Neutral interstitial nitrogen (Nᵢ) in YAl₂In₂N₅ in R3m, rhombohedral (40-atom supercell, referenced to the pure elements) was studied in PET-OMat-S (machine-learned potential), where its E_f equals 1.35 eV.
A neutral N vacancy (site 2 of 2) in Nb5C2N3 in P-6m2 (40-atom cell, from the pure elements) was studied in GGA-PBEsol, where its E_f equals 4.43 eV.
Within GGA-PBE, a neutral indium-site vacancy (VIn) in Y₂InN₃ in Immm, orthorhombic (30-atom supercell, referenced to the pure elements) is found to have an E_f of 4.48 eV.
Within GGA-PBEsol, a neutral aluminum-site vacancy (VAl) (next to 3 C and 2 O) in aluminum monoxycarbide (Al₂CO) in P6̄m2, hexagonal (32-atom supercell, referenced to the pure elements) is found to have an E_f of 5.88 eV.